DFT results

Within r2SCAN, MnBe35Se36 (Cm) is found to have an average volume per atom of 18 Å³ per atom. Within r²SCAN+U+rVV10, the (10-2) facet of MoInO3 (P21/m) (remark: perhaps lowered by a distortion) is found to have a γ_surf of 0.9 J/m2. The (101) surface of YNiSi (Pnma) was studied in r2SCAN (remark: on (101), next to Ni and Y), where its dissociative chemisorption energy of H2 with fragments on neighbouring sites at the r²SCAN level equals -1.13 eV. Within r2SCAN, Rb2Pt(IO3)6 (R-3) is found to have a mass per unit volume of 5.42 g cm⁻³, an energy relative to competing phases of -37 meV/atom and an E_coh per atom of 3.03 eV per atom. Ba16TaP7O24N8 (Cm) was studied in r²SCANh, where its ΔHf equals -2.6 eV per atom. Ho3ONSe2 (C2/m) was studied in r2SCAN, where its clamped-ion permittivity ε∞ computed with the r2SCAN functional equals 6.00. Within HSE06, KAg3TiSe4 (P-43m) is found to have a calculated energy band gap of 2.2 eV. Ta4Li2O11 (R-3c) was studied in r2SCAN, where its compression modulus equals 170 GPa. Within r2SCAN, Sr2PoTe (P4/nmm) is found to have a mass per unit volume of 5.45 g cm⁻³, an energy relative to competing phases of 3 meV/atom and an E_coh per atom of 3.91 eV per atom. Within an optimally tuned hybrid (PBE-based, with a spin-orbit correction), CaHf(PO4)2 (C2/m) is found to have a calculated optimally tuned hybrid-functional separation between the lowest direct gap and the fundamental gap of 0.00 eV. chalcopyrite CdSiAs2 was studied in derived from a search for surface states (r²SCAN) (remark: may differ on a face or cut of like energy), where its semilocal Eg(surface)/Eg(bulk) equals 79 %. Ga3ZnTi4 (Fmmm) was studied in RPBE (remark: +0.84 eV and +0.99 eV on other faces), where its DFT-RPBE adsorption energy of atomic hydrogen minus that of OH equals 0.64 eV.